First-principles data

| Crystal | Symmetry | Case | Theory | Remark | Result |
|---|---|---|---|---|---|
| Zn4B6O13 | I-43m | V(O)^{0} defect, site 2a at 0 0 0, O-rich | r2SCAN | - | formation energy E_f 4.61 eV |
| Zr3O3N2 | Cm | V(N) defect, site 2a at 0.56 0 0.36, in the growth that favours it most | r2SCAN with HSE06 band edges | further charges may be stable | defect formation energy with E_F halfway between the VBM and CBM 1.38 eV |